First-principles data

bare Si0.5Ge0.5(100), with buckled dimers (p(2×2)), C atom (in C4H10Al; bonded to 2 H, C and Al; one of 2 alike) of reacted AlEt3 (split into C4H10Al (on Ge) and C2H5 (on Si)), coverage 0.82 per nm² by PBEsol ΔSCF on r2SCAN+rVV10 geometries (remark: not checked against measurements; one random arrangement of the alloy; other products may be lower) -> core-level C 1s binding-energy shift (relative to C bonded to 2 H, C and Al in gaseous AlEt3) -0.92 eV
w-AlN:Nd with Nd at 33.3% of cation sites, single-domain, fully relaxed Al<sub>32</sub>Nd<sub>16</sub>N<sub>48</sub> supercell, one special quasi-random structure by r2SCAN+rVV10 (remark: this method missed its lab check) -> piezoelectric constant d33 11.6 pm/V, piezoelectric constant d31 -6.1 pm/V, piezoelectric constant d15 -11.9 pm/V, piezoelectric constant d33,f of a clamped film (along c) 6.11 pm/V
the gas-phase ligand exchange SiCl(CH3)3 + AlH3 → SiHCl(CH3)2 + AlH2(CH3) by PW6B95-D3(BJ)//ωB97X-D3(BJ) (remark: not checked against measurements) -> reaction enthalpy at 298 K 6.2 kJ/mol
H<sub>2</sub>SO<sub>5</sub>-induced oxidation in water of the Si–Ge linkage in a Si(GeH<sub>3</sub>)(OH)<sub>2</sub>–GeH<sub>3</sub> cluster representing SiGe, one-step oxidation mechanism, with 3 additional explicit waters, etchant as a preformed complex at 1 M by ωB97M-V/SMD//B3LYP-D4 (remark: this method missed its lab check; the change with temperature is unreliable; a structure keeps a stray imaginary mode; ωB97M-V's barriers for Ge and SiGe are far above those from measured etch rates) -> Gibbs energy barrier at 80 °C (largest rise from the reactants or any minimum reached first) 108.3 kJ/mol, log10 of the Eyring rate per bond in s⁻¹ (80 °C, 1 mol/L of preassociated etchant) -3.2, Gibbs energy barrier at 130 °C (largest rise from the reactants or any minimum reached first) 118.1 kJ/mol, log10 of the Eyring rate per bond in s⁻¹ (130 °C, 1 mol/L of preassociated etchant) -2.4
pair of neutral Br and La atoms in vacuum, lowest-lying state found, central collision (b = 0), energy in the centre-of-mass frame by scalar-relativistic Hartree-Fock (remark: not checked against measurements) -> distance of closest approach (at 1000 eV) 0.692 Å, distance of closest approach (at 3000 eV) 0.4865 Å
Ru(0001), with a full layer of H in fcc hollows, surface Ru atom (bonded to 2 H and 9 Ru, and to Br of the adsorbate; level with the adsorbate-free surface's top heavy atom; one of 3 alike) beside adsorbed atomic Br, coverage 0.99 per nm² by RPBE ΔSCF on r2SCAN+rVV10 geometries (remark: a bond of the surface opens) -> core-level Ru 3d5/2 binding energy (from the Fermi level, calibrated to one measured line) 279.85 eV, core-level Ru 3d5/2 binding-energy shift (relative to the substrate's own line) -0.14 eV
TiAl in P4/mmm, interstitial C diffusion, [001] direction, where diffusivity is lowest by r2SCAN+rVV10 + harmonic transition-state theory on rescaled r2SCAN geometries and vibrations (remark: not checked against measurements; run without spin, though r2SCAN would give the crystal moments; reaching this path from the most stable site may cost more) -> log10 of the diffusivity in m²/s (100 °C) -41.6, log10 of the diffusivity in m²/s (400 °C) -25.3, log10 of the diffusivity in m²/s (800 °C) -17.8, activation energy of diffusion (Arrhenius slope at 400 °C) 2.70 eV, log10 of the diffusion prefactor D0 in m²/s (400 °C) -5.1
C-type Sc<sub>2</sub>O<sub>3</sub>, As interstitial defect by DD-RSH-CAM (remark: a lower state may be missing; the guest may have taken a host atom's site; the host's gap may be too wide; this method missed its lab check) -> transition level above valence band (+1/-3) 4.89 eV, transition level below conduction band (+1/-3) 2.38 eV
gas-phase dissociative electron attachment e⁻ + BMe2(OtBu) → BMe2 + OtBu⁻ by PBE0-D3(BJ)//ωB97X-D3(BJ) (remark: not checked against measurements) -> thermochemical threshold energy at 0 K 3.88 eV
tetragonal (P42/nmc) Hf<sub>0.5</sub>Zr<sub>0.5</sub>O<sub>2</sub>:Ta,N with Ta at a cation-site fraction of 6.25% and N at an anion-site fraction of 3.12%, fully relaxed, single Hf<sub>15</sub>Zr<sub>15</sub>Ta<sub>2</sub>O<sub>62</sub>N<sub>2</sub> SQS by DFT (PBEsol) (remark: not checked against measurements) -> theoretical band gap (counting any defect levels) 3.79 eV
the gas-phase ion-pair formation e⁻ + Co(MeCp)(CO)2 → Co(CO)2⁺ + MeCp⁻ + e⁻ by r2SCAN-D4//ωB97X-D3(BJ) (remark: not checked against measurements) -> thermochemical threshold energy at 0 K 9.59 eV
Si-Si scission by NH<sub>2</sub>O⁻(aq) (Si model cluster: Si(OH)<sub>3</sub>-SiH<sub>3</sub>), extra explicit waters: 3, etchant: 1 M, mechanism: associative by ωB97M-V/SMD//B3LYP-D4 (remark: this method missed its lab check) -> electronic energy of the reactant complex relative to the separated reactants -94.7 kJ/mol, electronic energy of the first transition state relative to the separated reactants (Si-O forms) -67.1 kJ/mol, electronic energy of the first intermediate relative to the separated reactants (adduct) -79.6 kJ/mol, electronic energy of the second transition state relative to the separated reactants (Si-Si breaks) -47.9 kJ/mol, electronic energy of the second intermediate relative to the separated reactants (with the bond broken and a new group on the center) -86.9 kJ/mol, electronic energy of the third transition state relative to the separated reactants (H transfer) -71.6 kJ/mol
gas-phase reaction WCl5 + Si(OH)(NH2)3 → W(OSi(NH2)3)Cl4 + HCl, second reactant: a molecular model of a silanol on nitride; surface modeled: silicon nitride by transition-state theory with Eckart tunneling on ωB97M-V//ωB97X-D3(BJ) (remark: not checked against measurements; overstated, as the saddle lies below the reactants; strong spin-orbit coupling is left out) -> log10 of the reaction probability per collision (100 °C, high-pressure limit) -2.2, log10 of the reaction probability per collision (200 °C, high-pressure limit) -3.0, log10 of the reaction probability per collision (300 °C, high-pressure limit) -3.5, log10 of the reaction probability per collision (400 °C, high-pressure limit) -3.8
InGaZnO<sub>4</sub> (amorphous, quench rate = 270 K/ps), O atom (bonded to 2 Ga and 2 Zn; 3.72 Å from the defect) at an O vacancy (charge 0; the missing O was bonded to 2 In, 1 Ga and 1 Zn; nearest metals Ga at 1.5 Å, Zn at 2.2 Å, In at 2.3 Å, In at 2.8 Å and Ga at 3.3 Å) by r2SCAN meta-GGA (remark: not checked against measurements; a learned potential made the glass; with the core hole its sign may differ) -> initial-state O 1s binding-energy shift (relative to its element's mean in the defect-free film) 0.30 eV, initial-state O 1s binding-energy shift (relative to the same atom without the defect) -0.09 eV
TiN (100), bare, reaction [C4H10O3Si]H* + MoCl5 → [C4H10O3Si]MoCl4* + HCl at a full inhibitor layer of butyltrihydroxysilane (bound by Si(nBu)(OH)3 → SiC4H11O3* + ½ H2; 5.6 per nm²), less one molecule per cell,, 1.78 nm² slab cell, gas phase at 10 Pa by transition-state theory on r2SCAN+rVV10 (remark: not checked against measurements; with estimated vibrations) -> log10 of the reverse rate constant in s⁻¹ (400 °C) 10.4, log10 of the reaction probability per collision (400 °C) -3.6
OH/4H-SiC(0001) (1 OH per surface Si site), etch step (*C)3Si(OH) + HF(g) + H2O(g) → (*C)2SiF(OH) + *CH + H2O(g) (HF breaking the Si-C back bond, with H2O as the proton's relay), computational cell spanning 0.98 nm² in the surface plane by HSE06-D3(BJ)//r2SCAN+rVV10 (remark: r2SCAN+rVV10 missed its lab check on barriers; on the hexagonally stacked one of this polytype's two terraces) -> activation barrier (from the adsorbed state) 3.87 eV, transition-state energy (relative to the separated reactants) 2.92 eV, reverse barrier (from the adsorbed products) 1.57 eV
gaseous MoOS2, name: oxodisulfidomolybdenum by r2SCAN-D4//ωB97X-D3(BJ) (remark: not checked against measurements) -> vertical ionization energy 9.21 eV, adiabatic ionization energy (the cation is rearranged) 8.52 eV, vertical electron affinity 3.12 eV, adiabatic electron affinity 3.44 eV, anion vertical detachment energy 3.83 eV
AlAs in F-43m, substitutional Sb on the As site at the (111) intrinsic stacking fault, charge state 0 by PBEsol on r2SCAN geometries (remark: not checked against measurements) -> segregation energy (on the site nearest the fault plane, negative if bound) -0.015 eV
bilayer of α-In2Se3-type In2S3 (fourfold side down) in AbBcA BcCaB stacking, stacking listed bottom to top, anions in uppercase by rev-vdW-DF2 (remark: not checked against measurements; rough, as the gap is nearly or fully closed; a layer's own planes slip at some shifts, so it may keep its form only by symmetry) -> valence band maximum relative to the vacuum above -7.190 eV, conduction band minimum relative to the vacuum above -7.184 eV
W in Im-3m, Sb replacing W at the peak of the γ-surface path for a 1/2[11-1] displacement on (112) by PBEsol on r2SCAN geometries (remark: not checked against measurements) -> segregation energy (on the site nearest the fault plane, negative if bound) -1.328 eV
intermediate in the aqueous cleavage of the Si-O bond of SiF2-O in the ring SiF2O(SiH2O)3 (a cluster model of SiO2) by OH⁻, 3 further explicit waters, etchant at 1 mol/L, associative path; at this point: adduct by B3LYP-D4/C-PCM -> Si-O distance (bond to the leaving group) 1.668 Å
silicon vacancy (V_Si) in the vicinity of the Si(001)-Si<sub>3</sub>N<sub>4</sub> interface, site with 4 bonded Si neighbours, 3.8 Å into Si from interface 2 by TASK (remark: one site in one model; one charge is only metastable; includes a wider rearrangement of the stack; not converged with the cell's size; the same calculation in HSE06 missed its lab check) -> transition level above valence band of Si (+1/0) -0.36 eV
C in Fd-3m, substitutional Mg impurity, charge 0, spin 1, about C3v symmetry, nucleus: Mg with 12 C at 1.83 to 2.56 Å, part of the defect, 1.86 Å from the atom with the most spin by HSE06 hybrid DFT -> quadrupole coupling eQVzz/h of ²⁵Mg -30.1 MHz, field-gradient asymmetry η 0.00, net spin on the atom (in its Voronoi cell) 0.126 electrons, net s spin on the atom (in its PAW sphere) -0.009 electrons, net p spin on the atom (in its PAW sphere) 0.079 electrons, net d spin on the atom (in its PAW sphere) 0.038 electrons
gas-phase formation of MoO(HCOO)F3 and HF from MoOF4 and HCOOH by protonolysis by r2SCAN-D4 on a saddle from the learned potential OrbMol-v2 (remark: not checked against measurements; DFT didn't confirm this saddle) -> transition-state electronic energy relative to the separated reactants (singlet path) -48.8 kJ/mol
Ga in place of one Mo atom in the top plane of the Mo(100) surface by BEEF-vdW on rescaled rev-vdW-DF2 geometries (remark: the same calculation in rev-vdW-DF2 missed its lab check on pure metals) -> substitution energy (Ga taken from gaseous GaH3 minus 3/2 H2, Mo returned to solid Mo) -3.01 eV
outward diffusion of N at the Al-terminated θ-CuAl2(001) surface, the most weakly bound atom of an adsorbed layer of 5.5 N atoms/nm² (4 per cell), with the others left on the surface, from its most stable site up to 2.15 Å deep to that on the surface by BEEF-vdW + harmonic transition-state theory on rescaled rev-vdW-DF2 geometries and vibrations (remark: not checked against measurements; a whole plane shifted sideways, so it may depend on the slab's size; the saddle leads to a state with a displaced host atom) -> log10 of the rate constant in s⁻¹ (200 °C) 2.7, log10 of the rate constant in s⁻¹ (300 °C) 4.5, log10 of the rate constant in s⁻¹ (400 °C) 5.8
bixbyite In2O3 in Ia-3, P on O's site, charge +1, P relaxed off the site, no free-carrier scattering, 1e20 defects/cm³ by r2SCAN + T-matrix and Boltzmann transport (remark: this method missed its lab check on dopants that give free carriers) -> lattice thermal conductivity at 300 K (with only the defect's mass change) 13.4 W/(m K)
bare (0001) surface of α-Al<sub>2</sub>O<sub>3</sub>, ordered monolayer of the phosphonic acid C12H24F3O3P (R-PO(OH)2 → RPO3H* + H*, R = 12,12,12-trifluorododecyl, H* on a surface anion), coverage 3.41 molecules nm⁻², 2 per surface cell by rev-vdW-DF2 (remark: protons moved, so the layer isn't quite the equation's product; includes a rearrangement of the surface) -> number of gauche bonds in the tails 0 per cell, mean number of bonds to the surface 2 per molecule, mean bond length from the molecule's O to the surface's Al 1.81 Å
the reaction BN* → B* + N* on Si-terminated NbSi2(10-12) by r2SCAN+rVV10//rev-vdW-DF2 (remark: not checked against measurements; the surface itself rearranges) -> reaction energy (each species adsorbed separately) -0.04 eV
InP (space group F-43m) doped with 6.1×10²⁰ cm⁻³ S occupying 3.12% of the P sublattice, ordered neutral dopants, r2SCAN+rVV10 lattice parameters of the pristine host, spin-orbit coupling neglected by r2SCAN meta-GGA (remark: the same calculation in HSE06 missed its lab check; the sampled k-points may miss some valleys) -> optical effective mass of the electrons 0.275 m_e, unscreened plasma energy 1.75 eV
MeCpH adsorbed on Al/Sc-terminated Al3Sc(111), MeCpH: 1-methylcyclopentadiene by rev-vdW-DF2 (remark: this method missed its lab check on binding energies) -> harmonic free energy of adsorption at 10 Pa (200 °C) 0.11 eV, harmonic free energy of adsorption at 10 Pa (300 °C) 0.39 eV, harmonic free energy of adsorption at 10 Pa (400 °C) 0.67 eV
the reaction Ir(EtCp)(chd)* → Ir(chd)* + (EtCp)* on Ir(211), chd: 1,3-cyclohexadiene by harmonic transition-state theory on RPBE//rev-vdW-DF2 -> log10 of the forward rate constant in s⁻¹ (200 °C) 12.2, log10 of the forward rate constant in s⁻¹ (300 °C) 12.3, log10 of the forward rate constant in s⁻¹ (400 °C) 12.4, log10 of the backward rate constant in s⁻¹ (300 °C, per site at unit coverages) -1.4, log10 of the reaction probability per collision from the gas (300 °C) 0.0